First-principles data

## rhombohedral Al6As3GaP4 (R3m), neutral arsenic vacancy (site 2 of 3), 42 atoms per supercell, pure elements as reference
SevenNet-l3i5+D3(BJ) (machine-learned potential) results
formation energy E_f: 3.53 eV

## monoclinic ordered In0.2Ga0.8N (Cm), neutral gallium vacancy (site 1 of 4), supercell of 30 atoms
HSE results
calculated energy separation between the highest filled and lowest empty states: 0.568 eV
total spin magnetic moment of the cell: 3 μB
largest on-site spin moment: 0.639 μB

## rhombohedral potassium gold selenide K3AuSe2 (R-3c), neutral selenium self-interstitial, supercell of 24 atoms
r²SCAN results
calculated largest energy gap near the Fermi level: 2.164 eV
calculated energy separation between the highest filled and lowest empty states: 2.164 eV

## tetragonal intermetallic CrMn2Co(110) surface (P4/mmm), film thickness 6.0 Å
r²SCAN results
remark: doubtful
calculated Eg: 0.00 eV

## tetragonal intermetallic Pd4Zn2GaSn (P4/mmm), cadmium at the zinc position (14-fold site), 1 of 8 replaced
MGGAC results
DOS within ~0.4 eV of EF: 0.342 states/eV per atom

## MgZnHg2STe3 (Amm2)
GGA-PBEsol results
calculated density: 6.257 g/cm^3
mean nearest-neighbour (NN) spacing: 2.619 Å
lattice constant a: 4.369 Å
unit cell dimension b: 8.906 Å
lattice parameter c: 12.35 Å
average distance between Zn and its 4 nearest neighbours: 2.586 Å

## hexagonal lanthanum cobalt gallium germanide La3CoGa3Ge2 (P-62m)
GGA-PBEsol results
DOS within ~0.2 eV of EF: 0.484 states/eV per atom
spin polarization P close to the Fermi level: 6.33 %
VRH shear modulus G: 43.10 GPa
modulus of elasticity (Hill average): 108.7 GPa
C11: 108.8 GPa
C12: 49.63 GPa

## CCr2Ga MAX phase
HSE12s results
DOS within ~0.4 eV of EF: 0.335 states/eV per atom

## cubic lithium titanium iridium silicide LiTiIrSi (F-43m)
DD-r²SCANH results
calculated largest energy gap near the Fermi level: 1.565 eV
calculated energy separation between the highest filled and lowest empty states: 1.565 eV

## monoclinic intermetallic Fe2Co3Pt4 (C2/m)
LDA results
DOS within ~0.2 eV of EF: 0.993 states/eV per atom
spin polarization P close to the Fermi level: -46.35 %
largest on-site spin moment: 2.798 μB

## orthorhombic lanthanum palladium silver phosphide La2Pd3AgP4 (C222)
HSE results
DOS within ~0.4 eV of EF: 0.260 states/eV per atom

## orthorhombic potassium lead bromide KPbBr3 (Cmcm)
r²SCAN results
calculated density: 4.610 g/cm^3
mean nearest-neighbour (NN) spacing: 3.080 Å
lattice constant a: 4.392 Å
unit cell dimension b: 14.39 Å
lattice parameter c: 11.07 Å
average distance between K and its 8 nearest neighbours: 3.476 Å

## PbSnPo2 (R-3m), (11-20) surface, 9.2 Å film
HSE results
calculated Eg: 0.76 eV

## hexagonal intermetallic Mg3Ga (P-6m2)
GGA-PBEsol results
remark: doubtful
DOS within ~0.4 eV of EF: 0.416 states/eV per atom

## hexagonal intermetallic VAu3(0001) surface (P63/mmc), film thickness 4.6 Å
r²SCAN results
remark: not the ground state
mean nearest-neighbour (NN) spacing: 2.810 Å
film thickness measured between the outermost atomic centers: 2.661 Å
shortest interatomic distance d_min: 2.810 Å

## tetragonal intermetallic Ru2CoNiAl4 (P4/mmm), palladium at the ruthenium position (site 1 of 2), 1 of 8 replaced
r²SCAN results
DOS within ~0.4 eV of EF: 0.248 states/eV per atom

## Ru
r²SCAN results
DOS within ~0.4 eV of EF: 0.777 states/eV per atom

## orthorhombic zinc cadmium telluride Zn2CdTe3(100) surface (Cmc21), film thickness 19.7 Å
r²SCAN+rVV10 results
ionization potential (IP): 5.49 eV

## trigonal intermetallic RuRh3Co2(11-20) surface (P3m1), film thickness 4.0 Å
r²SCAN results
mean nearest-neighbour (NN) spacing: 2.464 Å
film thickness measured between the outermost atomic centers: 2.642 Å
shortest interatomic distance d_min: 2.283 Å

## CsTlO2 (R-3m)
r²SCAN results
lattice constant a: 3.559 Å
lattice parameter c: 20.14 Å
experiment: a = 3.39, c = 20.8 Å (α-NaFeO2 type)

## LiSnBr3 (P21/m)
HISS results
calculated direct band gap: 3.794 eV

## K2HSBr (P21/m), (010) surface, 9.6 Å film
HSE results
film thickness measured between the outermost atomic centers: 8.259 Å
shortest interatomic distance d_min: 1.344 Å

## B-O5Ta2, germanium at the tantalum position, 1 of 8 replaced
LDA results
total spin magnetic moment of the cell: 1 μB
largest on-site spin moment: 0.581 μB

## Mn4Ru8Sb3As (Pm-3m)
GGA-PBEsol results
calculated density: 10.69 g/cm^3
mean nearest-neighbour (NN) spacing: 2.609 Å
lattice constant a: 6.111 Å
average distance between Sb and its 8 nearest neighbours: 2.672 Å
average distance between As and its 8 nearest neighbours: 2.572 Å

## tetragonal B4CO4(110) surface (I-4), film thickness 16.1 Å
GGA-PBEsol results
CBM depth below vacuum: 2.97 eV

## tetragonal intermetallic RuFe2Al3 (P4/mmm), neutral antisite iron on the ruthenium sublattice, 24 atoms per supercell, pure elements as reference
r²SCAN results
formation energy E_f: 1.17 eV

## monoclinic Cu2GeO4 (C2/c)
PBEsol+DMFT results
maximum dynamically screened moment of a d shell in the paramagnetic state: 0.857 μB
largest instantaneous d-shell magnetic moment: 0.940 μB

## NaSr2InBr6 (R3), neutral Sr vacancy (site 1 of 2), 30-atom cell, from the pure elements
SevenNet-0 (machine-learned potential) results
formation energy E_f: 4.75 eV

## hexagonal sodium selenide NaSe (P63/mmc)
PBEsol+D3 results
V/N: 23.8 Å³/atom

## Ti3Cu4 (I4/mmm), Cd substituting for Ti (10-fold site), 1 in 15
WC results
remark: doubtful: it includes the strain energy of another functional's geometry
energy of substitution: 0.68 eV

## tetragonal intermetallic Zn7Al(100) surface (I4/mmm), film thickness 3.9 Å
r²SCAN results
surface formation energy: 1.03 J/m2

## NaICl2 (R-3m), Te substituting for I, 1 in 7
DD-PBE0 results
remark: doubtful
calculated largest energy gap near the Fermi level: 2.302 eV